compound	symmetry	case	experiment	theory	remark	result
BaPd2	P6/mmm	-	-	GGA-PBEsol	-	density ρ 7.782 g/cc; mean NN distance 2.827 Å; unit-cell edge length a 4.423 Å; c-axis length 4.411 Å; average of the 3 shortest interatomic distances from the Pd site 2.553 Å
Ba2ZnO3	P-3m1	-	-	GGA-PBEsol	-	density ρ 6.559 g/cc; mean NN distance 2.494 Å; unit-cell edge length a 3.615 Å; c-axis length 8.683 Å; average of the 6 shortest interatomic distances from the Ba site 2.656 Å
ZrSeS	P-4m2	-	-	r²SCAN	-	density ρ 4.437 g/cc; mean NN distance 2.602 Å; unit-cell edge length a 7.542 Å; c-axis length 10.65 Å; average of the 6 shortest interatomic distances from the Zr site 2.636 Å
HfZrVSe6	P312	-	-	r2SCAN+rVV10	-	density ρ 6.151 g/cc; mean NN distance 2.586 Å; unit-cell edge length a 6.361 Å; c-axis length 6.122 Å; average of the 6 shortest interatomic distances from the V site 2.565 Å
Sn2PbS3	I4/mmm	-	-	rVV10	-	density ρ 5.706 g/cc; mean NN distance 2.927 Å; unit-cell edge length a 4.203 Å; c-axis length 17.82 Å; average of the 6 shortest interatomic distances from the Pb site 2.988 Å
Sc2MnCo3	P-3m1	-	-	r²SCAN	-	density ρ 6.355 g/cc; mean NN distance 2.560 Å; unit-cell edge length a 4.291 Å; c-axis length 5.270 Å; first-shell ⟨d⟩ at the Co site 2.763 Å
La2Zr2O7	P21	-	La2Zr2O7 (pyrochlore, Fd-3m): density 6 g/cm³ (theoretical density from XRD lattice parameter, X-ray diffraction)	r²SCAN	-	density ρ 5.995 g/cc; mean NN distance 2.108 Å; unit-cell edge length a 8.066 Å; b-axis length 5.748 Å; c-axis length 13.82 Å; β angle of the conventional unit cell 98.43 °
InV4NiSe8	F-43m	-	-	GGA-PBEsol	-	density ρ 6.077 g/cc; mean NN distance 2.394 Å; unit-cell edge length a 10.33 Å; average of the 6 shortest interatomic distances from the V site 2.533 Å
CuTiNS	R-3m	-	-	r²SCAN	-	density ρ 5.118 g/cc; mean NN distance 2.131 Å; unit-cell edge length a 3.500 Å; c-axis length 28.90 Å; average of the 4 shortest interatomic distances from the Ti site 2.031 Å
BaSr2CaSn2Ti2O12	R3m	-	-	r²SCAN	-	density ρ 5.676 g/cc; mean NN distance 2.117 Å; unit-cell edge length a 5.651 Å; c-axis length 27.86 Å; average of the 6 shortest interatomic distances from the Sn site 2.036 Å
Ga6N3P2As	Pmm2	-	-	r²SCAN	-	density ρ 5.251 g/cc; mean NN distance 2.131 Å; unit-cell edge length a 3.573 Å; b-axis length 3.575 Å; c-axis length 14.78 Å; first-shell ⟨d⟩ at the Ga site 2.360 Å
W2Ru4IrPt	P1	-	-	r²SCAN	-	density ρ 16.90 g/cc; mean NN distance 2.674 Å; unit-cell edge length a 7.003 Å; b-axis length 7.004 Å; c-axis length 7.037 Å
Co4AsP3Te4	Cm	-	-	r²SCAN	-	density ρ 7.287 g/cc; mean NN distance 2.364 Å; unit-cell edge length a 9.676 Å; b-axis length 7.331 Å; c-axis length 7.584 Å; β angle of the conventional unit cell 129.3 °
Ga2In2P3As	I-4m2	-	-	HSE	-	density ρ 4.718 g/cc; mean NN distance 2.442 Å; unit-cell edge length a 8.116 Å; c-axis length 11.48 Å
Nb6PdPt	Pm-3	-	-	r²SCAN	-	density ρ 10.32 g/cc; mean NN distance 2.650 Å; unit-cell edge length a 5.171 Å; average of the 14 shortest interatomic distances from the Nb site 3.005 Å
C6H4N2S4	P21/c	-	-	rVV10	-	density ρ 1.869 g/cc; mean NN distance 1.319 Å; b-axis length 6.610 Å; β angle of the conventional unit cell 110.0 °; first-shell ⟨d⟩ at the S site 1.685 Å
Zr6IrCo	I4/mmm	-	-	r²SCAN	-	density ρ 8.240 g/cc; mean NN distance 2.905 Å; unit-cell edge length a 4.629 Å; c-axis length 15.02 Å; first-shell ⟨d⟩ at the Zr site 3.156 Å
WAs	P63/mmc	-	-	r²SCAN	-	density ρ 13.56 g/cc; mean NN distance 2.588 Å; unit-cell edge length a 3.097 Å; c-axis length 15.26 Å; average of the 6 shortest interatomic distances from the As site 2.615 Å
ZnAl2B6	P6/mmm	P6/mmm ordering, 42% unlike pairs	-	r²SCAN	-	density ρ 3.938 g/cc; mean NN distance 1.954 Å; unit-cell edge length a 5.216 Å; c-axis length 6.593 Å
MnFe3	Pmma	-	-	GGA-PBEsol	-	density ρ 8.580 g/cc; mean NN distance 2.385 Å; unit-cell edge length a 3.923 Å; b-axis length 3.950 Å; c-axis length 5.556 Å
NiGeO2	P4/nmm	-	-	r2SCAN+rVV10	-	density ρ 5.529 g/cc; mean NN distance 1.910 Å; unit-cell edge length a 3.607 Å; c-axis length 7.538 Å; average of the 4 shortest interatomic distances from the Ni site 1.853 Å
Ba2HfZrSb4	P2/m	-	-	r²SCAN	-	density ρ 6.589 g/cc; mean NN distance 3.087 Å; unit-cell edge length a 7.573 Å; b-axis length 4.368 Å; c-axis length 8.252 Å; β angle of the conventional unit cell 107.8 °
Cs2O	Pnma	-	Cs2O (R-3m): density 4.65 g/cm³	r²SCAN	-	density ρ 5.033 g/cc; mean NN distance 2.743 Å; unit-cell edge length a 7.035 Å; b-axis length 5.382 Å; c-axis length 9.823 Å; shortest Cs nearest-neighbor distance 2.724 Å
SmS2	P4/nmm	-	SmS2 (cubic): density 5.66 g/cm³	rVV10	-	density ρ 5.525 g/cc; mean NN distance 2.840 Å; unit-cell edge length a 3.941 Å; c-axis length 8.298 Å; shortest Sm nearest-neighbor distance 2.866 Å
YNiSn2	Cmcm	-	-	r²SCAN	-	density ρ 7.297 g/cc; mean NN distance 2.676 Å; unit-cell edge length a 4.288 Å; b-axis length 18.67 Å; c-axis length 4.378 Å; first-shell ⟨d⟩ at the Sn site 2.610 Å
CoIrAgCu	Pmm2	-	-	r²SCAN	-	density ρ 12.71 g/cc; mean NN distance 2.577 Å; unit-cell edge length a 2.669 Å; b-axis length 4.588 Å; c-axis length 4.508 Å; average of the 12 shortest interatomic distances from the Ir site 2.698 Å
Mg3CdPbO6	R3m	-	-	r²SCAN	-	density ρ 5.365 g/cc; mean NN distance 2.016 Å; unit-cell edge length a 3.512 Å; c-axis length 42.48 Å; average of the 5 shortest interatomic distances from the Pb site 2.155 Å
Mn2Fe3Pd3	R-3m	-	-	GGA-PBEsol	not the ground state	density ρ 9.292 g/cc; mean NN distance 2.591 Å; unit-cell edge length a 2.703 Å; c-axis length 50.55 Å; average of the 12 shortest interatomic distances from the Pd site 2.675 Å
La2FeGaC	P4/mmm	-	-	r²SCAN	-	density ρ 6.327 g/cc; mean NN distance 2.484 Å; unit-cell edge length a 5.412 Å; c-axis length 3.722 Å; average of the 2 shortest interatomic distances from the La site 2.706 Å
SrHOCl	C2/m	-	-	r²SCAN	-	density ρ 3.109 g/cc; mean NN distance 1.818 Å; unit-cell edge length a 10.25 Å; b-axis length 4.220 Å; c-axis length 7.154 Å; β angle of the conventional unit cell 104.8 °
Ta2SnTe3S3	Cm	-	-	r2SCAN+D3(BJ)	-	density ρ 7.084 g/cc; mean NN distance 2.595 Å; unit-cell edge length a 14.11 Å; b-axis length 3.594 Å; c-axis length 9.344 Å; β angle of the conventional unit cell 108.3 °
Fe8Co4GaGe3	P-43m	-	-	r²SCAN	-	density ρ 8.681 g/cc; mean NN distance 2.463 Å; unit-cell edge length a 5.704 Å; average of the 8 shortest interatomic distances from the Ga site 2.482 Å